Crystal	Symmetry	Case	Method	Remark	Result
Be-doped rock-salt MgO (2 Be replacing Mg in 16 formula units)	-	one quasi-random cell, (001) film clamped to the lattice of VN, space group P1, pseudocubic axes a ≤ b	LDA	not checked against measurements; includes local shifts around the defects	mean Mg polar displacement ⟨u$_a$⟩ 0.017 Å; average polar displacement of Mg along b 0.005 Å; mean Mg polar displacement along the c axis 0.032 Å; ionic polarization calculated from formal charges 17.8 μC/cm2
gas-phase ion-pair formation e⁻ + ZnMe(GeH3) → Zn(GeH3)⁺ + CH3⁻ + e⁻	-	-	ωB97M-V//ωB97X-D3(BJ)	not checked against measurements	thermochemical threshold at 0 K 9.77 eV
vapor-phase Al(NH$_2$)$_2$ splitting into neutral Al(NH$_2$) and NH$_2$ fragments	-	-	B2GP-PLYP-D3(BJ)//ωB97X-D3(BJ)	not checked against measurements	BDE(0 K) 2.66 eV
amorphous indium gallium zinc oxide with an atomic ratio of In:Ga:Zn = 1:1:4	-	O atom (bonded to 1 Ga and 2 Zn; 1.73 Å from the defect) at interstitial H (charge -1; as a hydroxyl; nearest metals Zn at 2.5 Å, Zn at 2.5 Å, Zn at 2.5 Å, Zn at 2.6 Å and Zn at 3.1 Å)	HSE06 on r2SCAN geometries	such values missed their lab check; a learned potential made the glass; metals trap two of the electrons, and in HSE06 such forms are almost never as stable as charge +1	¹⁷O quadrupolar coupling constant C_Q 2.43 MHz
adsorbed H atom on Cl-precovered Mo(110), Cl precoverage 5.3 × 10¹⁴ cm⁻²	-	supercell area of 1.12 nm²	RPBE//rev-vdW-DF2	the same calculation in rev-vdW-DF2 missed its lab check on clean surfaces	formation energy w.r.t. H$_2$ gas -0.43 eV; change in adsorption energy relative to the clean surface (positive = weaker binding) 0.15 eV
C in an interstitial site of the Σ3 (111)[1$\bar{1}$0] symmetric tilt boundary of CsCl-type RuAl	-	areal solute density 1.62 atoms/nm²	PBEsol	not checked against measurements; the solute's site lies off the boundary plane	ΔE$_{seg}$, most stable site, referenced to the like site in bulk RuAl (negative for binding) 0.28 eV
gaseous MoCpCl(CO)	-	name: carbonylchloro(cyclopentadienyl)molybdenum	ωB97M-V//ωB97X-D3(BJ)	-	Mo(4d) character of the hole left by vertical ionisation 58 %; C(2p) character of the hole left by vertical ionisation 16 %; Cl(3p) character of the hole left by vertical ionisation 12 %; O(2p) character of the hole left by vertical ionisation 6 %; RMS radius of the orbital vacated by vertical ionization 1.8 Å
SiH$_2$OC(CH$_3$)(CHC(CH$_3$)(O))* → acac* + SiH$_2$* on Ru(10$\bar{1}$5)	-	acac: acetylacetonate	rev-vdW-DF2	not checked against measurements	reaction energy at infinite separation of the adsorbed species -0.04 eV
polar orthorhombic (Pca21) HfO2 with Sn on 3.12% of the cation sites	-	stress-free, one quasi-random Hf31SnO64 cell	r2SCAN+rVV10	not checked against measurements	Hill average of the bulk modulus, K$_H$ 224 GPa; Hill-averaged shear modulus 120 GPa
imidazole adsorbed on bare RuO2(110)	-	molecular adsorption, coverage 0.85 nm⁻²	r2SCAN+rVV10	the slab's magnetism is unchecked; the slab's magnetism is probably much exaggerated	d$_{min}$(N_ads-Ru_surf) 2.10 Å; largest Δr(C–N) upon adsorption -0.017 Å
P4mm BaTiO$_3$(001) ferroelectric capacitor with SrO-terminated SrRuO$_3$(001) top and bottom electrodes in short circuit	-	17 cation planes thick, ending in TiO2, cubic perovskite SrRuO3 strained to fit the film, abrupt single-domain model, with Zr in place of all the outermost cations at its top interface, polarized toward the top interface	r2SCAN+rVV10	not checked against measurements	top-contact Schottky barrier for electrons minus that of the stoichiometric contact 0.29 eV
wurtzite GaN with B on 16.7% of the cation sites	-	(0001) film at +1% biaxial strain, one quasi-random Ga40B8N48 cell, lowest unconstrained path found for polarization reversal in 48 formula units	r2SCAN+rVV10	not checked against measurements	polarization switching barrier 103.1 meV per formula unit
wurtzite gallium mononitride	-	Ti$_\text{i}$ defect, charge +2, spin 1, about C3v symmetry, nucleus: Ga with 4 N at 1.94 to 1.97 Å, 4.08 Å from the atom with the most spin, mean of 3 alike	DD-PBE0 on HSE06 geometries	the isotropic part lacks core polarization	gallium-69 contact hyperfine constant -5.87 MHz; anisotropic part (A∥ − a$_{iso}$)/2 of the ⁶⁹Ga hyperfine interaction -0.39 MHz
diffusion of the Al self-interstitial along the coincidence interface of Al3Sc(111) with Ta-terminated WC-type TaN(0001)	-	1:4 coincidence cell, rotation angle 0°, TaN strained by -1.6% and -1.6%	r²SCAN	this method missed its lab check; an idealized interface	migration activation energy E$_a$,m parallel to [10$\bar{1}$] 0.35 eV; migration activation energy E$_a$,m parallel to [$\bar{1}$2$\bar{1}$] 0.35 eV; lowest-direction migration energy relative to bulk 0.28 eV; migration barrier in the easiest direction minus the bulk's, plus the segregation energy -0.77 eV
aqueous-phase ligand exchange between [Zr(OH)$_4$(H$_2$O)$_2$] and C$_3$H$_6$O$_3$ yielding [Zr(C$_3$H$_4$O$_3$)(OH)$_2$(H$_2$O)$_3$] + H$_2$O	-	ligand, in any protonation state: L-lactate	ωB97M-V/SMD//B3LYP-D4 with no outer waters	not checked against measurements, and ωB97M-V/SMD's mean absolute error on binding constants is 8.1 log units	logarithm of the equilibrium constant (log_10 K) at 25 °C 5.7; ΔG° of reaction at 25 °C -32.4 kJ mol⁻¹
cubic Au (gold)	#225	S_Au at the unstable stacking fault along the 1/6[11$\bar{2}$] slip path on (111)	PBEsol on r2SCAN geometries	not checked against measurements; a lower structure may be missing	E$_{seg}$ at the site nearest the fault plane, negative for binding -0.124 eV
(OH + H)/Si(100)-(2×1) (one pair per dimer, all OH on one side of the row)	-	C atom (bonded to 3 H and Al; one of 2 alike) of intact adsorbed AlMe2(OiPr), 0.85 nm⁻² coverage	PBEsol ΔSCF on r2SCAN+rVV10 geometries	its lab check passed, but had no case like this	C 1s BE (vs. E$_{vac}$ of the adsorbate-free surface, one-point calibration to experiment) 287.23 eV
Sc_ad on free-standing ML 2H-WSe$_2$	-	-	HSE06	the carrier is lower when delocalised; the same atoms are lower as another defect; such values missed their lab check	ε(0/-) − E$_v$ 2.47 eV; E$_c$ − ε(0/-) -0.40 eV; Fermi-level position of the 0/-1 charge-state transition, with the vacuum level as zero -3.00 eV
slab model of the orthorhombic Pca21 HfO$_2$ (011) surface (free-standing, 8 cation layers)	-	polar axis along c, each face with 3 extra O in peroxide form per 37 Å² surface cell	r2SCAN+rVV10	not checked against measurements; includes the effect of the field from its faces' net charge	surface excess energy per unit area relative to the parent crystal and gaseous O$_2$ at 0 K, averaged over both sides 2.642 J/m²; total energy referenced to the bulk monoclinic (P21/c) crystal and isolated O$_2$ molecules at T = 0 K 810.3 meV per cation
fluorinated wurtzite ZnO (10$\bar{1}$0) surface with an F coverage of 11.9 nm⁻²	-	reaction Zn(HCOO)2* → Zn vacancy + Zn(HCOO)2(g) at a top Zn atom (originally bonded to 4 F and 1 O), 1.34 nm² supercell	HSE06-D3(BJ)//r2SCAN+rVV10	not checked against measurements; the surface is metastable, as it has a lower form	etch product desorption energy 2.90 eV
tetragonal WSi$_2$ (tungsten silicide)	#139	vacancy-assisted Au migration, at a Si lattice site with a paired Si vacancy, rich limits bounded by the pure elements or by spontaneously forming vacancies, no competing compounds included	optB86b-vdW on r2SCAN geometries	the same calculation in r2SCAN missed its lab check; may not be converged with the cell's size; diffusion in real samples may be far faster	E$_a$ for diffusion, equilibrium c$_v$, W-rich 2.26 eV; E$_a$ for diffusion, equilibrium c$_v$, Si-rich 2.72 eV
Ni(cyclo[CCHCHCHCH]) adsorbed on Ni/Si-terminated NiSi(010) (axes b < a < c)	-	-	rev-vdW-DF2	-	d$_{min}$(Ni–Si), adsorbate Ni to surface Si 2.18 Å; shortest adsorbate-surface Ni-Ni bond length 2.41 Å; d$_{min}$(C–Si), adsorbate C to surface Si 1.88 Å; longest Ni–C bond in the adsorbed species 2.21 Å; longest carbon-carbon bond length in the adsorbate 1.52 Å
bare W(110) surface	-	N atom (bonded to H and 2 Si, and to W of the surface) of intact adsorbed SiMe3(NHSiMe3), 0.88 nm⁻² coverage	r2SCAN ΔSCF on r2SCAN+rVV10 geometries	its lab check passed, but had no case like this; at best metastable, as a reacted form is lower	N 1s BE (vs. E$_F$, one-point calibration to experiment) 398.49 eV
a shorted capacitor of tetragonal (P4mm) PbTiO3 (001) between Pt(001) electrodes	-	17 cation planes thick, ending in TiO2, at -1% biaxial strain, fcc Pt strained to fit the film, abrupt single-domain model	PBEsol on r2SCAN+rVV10 geometries	the same calculation in HSE06 missed its lab check	E$_C$ − E$_F$ at the interface that the polarisation points away from 0.80 eV; electron Schottky barrier height with polarization pointing toward the interface 0.76 eV; E$_F$ − E$_V$ at the interface that the polarisation points away from 0.91 eV; p-type SBH (polarization into the interface) 0.95 eV
CH$_3$C(O)CHC(CH$_2$)O(a) → CH$_3$CCHC(CH$_2$)O(a) + O(a) on the Si-terminated (111) face of NiSi$_2$	-	-	r2SCAN+rVV10//rev-vdW-DF2	the same calculation in rev-vdW-DF2 missed its lab check	activation energy from the adsorbed reactant 0.95 eV
wurtzite aluminium nitride	-	diffusion of the Ga$_\text{Al}$-Va$_\text{Al}$ complex, path: the lowest for long-range travel within one plane, charge -3	HSE06	a rival form or path lies close; not checked against measurements	lowest principal component of the activation elastic dipole tensor, transition state minus the orientation average of the ground state (positive if the crystal expands) -14.2 eV; intermediate principal value of the saddle-point elastic dipole tensor relative to the orientation-averaged ground state (positive = expansive) -1.8 eV; largest principal value of the saddle-point elastic dipole tensor relative to the orientationally averaged ground-state dipole tensor (positive for lattice expansion) 4.1 eV
amorphous In-Zn-O with In:Zn = 1:3	-	Zn atom (bonded to 4 O; 3.82 Å from the defect) at an O vacancy (charge +2; the missing O was bonded to 1 In and 3 Zn; nearest metals In at 2.1 Å, Zn at 2.3 Å, Zn at 2.7 Å, Zn at 3.1 Å and Zn at 3.2 Å)	LAK on r2SCAN geometries	such values missed their lab check; a learned potential made the glass	electric quadrupole interaction constant C_Q(⁶⁷Zn) 16.4 MHz
a-InGaZnO$_4$ (cooling rate 3 K/ps)	-	O atom (bonded to 1 In, 2 Ga and 1 Zn at 1.89 to 2.22 Å), defect-free, melt-quenched sample 2	HSE06 on r2SCAN geometries	such values missed their lab check; a learned potential made the glass	¹⁷O quadrupolar coupling constant C_Q -1.97 MHz
cyclo[CH(SiH)CHCHCHCH] adsorbate on the Si-terminated (112) facet of tetragonal MoSi$_2$	-	-	rev-vdW-DF2	the surface itself rearranges	shortest adsorbate-surface Si-Si bond length 2.35 Å; d$_{min}$(Si–Mo), adsorbate Si to surface Mo 2.60 Å; d$_{min}$(C–Si), adsorbate C to surface Si 1.95 Å; Si–H bond distance in the adsorbate 1.51 Å; Si–C bond distance in the adsorbate 1.95 Å; longest carbon-carbon bond length in the adsorbate 1.56 Å
Bi-doped SiGe (F-43m, 8.7×10²⁰ cm⁻³, 3.7% of Ge sites substituted)	-	ordered alloy, neutral dopants in a periodic supercell, undoped r2SCAN lattice parameters, without SOC	r²SCAN	not checked against measurements	doping-induced valence band edge shift (aligned at the host cores) -0.029 eV; unfolded spectral weight of the valence band maximum 99 %; Bi-projected weight of the valence-band edge 3.3 %; change in CBM energy due to doping, with the host atom cores as reference -0.082 eV; band-unfolding weight of the CBM state 95 %; Bi-projected weight of the conduction-band edge 5.0 %
sinoite (disilicon dinitride oxide)	-	P$_\text{N}$ defect	r²SCAN	-	distance between P and its nearest neighbor Si in the +1 charge state 2.13 Å; off-centre displacement of the P atom at charge +1 0.69 Å; distance between P and its nearest neighbor Si in the 0 charge state 2.10 Å; off-centre displacement of the P atom at charge 0 0.91 Å; distance between P and its nearest neighbor Si in the -2 charge state 2.10 Å; off-centre displacement of the P atom at charge -2 2.30 Å
Pt(111) with one Pt atom 4.6 Å below the surface replaced by B	-	B displaced from the lattice site after relaxation	rev-vdW-DF2	-	signed vertical distance of B above the clean slab's top atoms -3.54 Å; Δr(B) relative to the lattice site 1.76 Å; B–Pt nearest-neighbour distance 2.04 Å; net charge on boron (Bader partitioning) 0.71 e; greatest distance moved by a host atom 0.18 Å